Computed values

With HSE06 hybrid DFT, we obtain for a sodium interstitial in wurtzite gallium nitride (P63mc) (charge +1) a separation between the sodium atom and each of its 3 nearest nitrogen atoms of 2.12 Å, a Na–N stretching force constant for the 3 nearest N neighbors of 6.0 eV/Å², a separation between the sodium atom and each of its 3 nearest gallium atoms of 2.27 Å, a Na–Ga stretching force constant for the 3 nearest Ga neighbors of 7.8 eV/Å², a distance from Na to each of its 4th through 6th closest N neighbors of 2.40 Å and a k_stretch(Na–N) for the 4th–6th nearest N of 1.0 eV/Å².